{"formula": "gaseous SnCl3(OiPr)⁺", "case": "doublet, cation of: trichloro(isopropoxo)tin", "xc": "ωB97X-D3(BJ)", "remark": "the ion is at best metastable", "max. Hirshfeld spin on any one Cl atom": 0.01, "Hirshfeld spin population of the OiPr group": 0.98}
{"formula": "m-HfO2 (111) slab in vacuum (P21/c, 8 cation layers)", "case": "zero adsorbate coverage", "xc": "r2SCAN+rVV10", "remark": "not checked against measurements", "⟨d_bond⟩ in cation layer 1 from the surface (both faces averaged) [Å]": 2.100, "⟨d_bond⟩ in cation layer 2 from the surface (both faces averaged) [Å]": 2.122, "⟨d_bond⟩ in cation layer 3 from the surface (both faces averaged) [Å]": 2.124, "⟨d_bond⟩ in cation layer 4 from the surface (both faces averaged) [Å]": 2.125}
{"formula": "Zn-substituted wurtzite AlN, 18.8% on cation sites, with 6.25% of N sites vacant to compensate", "case": "cell relaxed to zero stress, single Al39Zn9N45 SQS, all units switched together via the layered hexagonal phase", "xc": "DFT (r2SCAN)", "P_s = ΔP/2 along the c axis [μC/cm²]": 116.5}
{"formula": "Si(100)-(2×1), with one NH2 and one H on each dimer, and every NH2 on the same side of the row", "case": "inhibitor layer of aniline (bound by aniline → C6H6N* + H*, opening a bond of the surface), 1.18 nm² cell", "xc": "optB88-vdW//r2SCAN+rVV10", "remark": "r2SCAN+rVV10 missed its lab check on layers' densities and losses; this layer may not form", "saturation coverage, until sites run out or further molecules gain over 0.5 eV less than the first [molecules per nm²]": 2.5}